optB88-vdW run on TiMnFeGa (F-43m) finished: magnetic moment = 0.48 Bohr magnetons per atom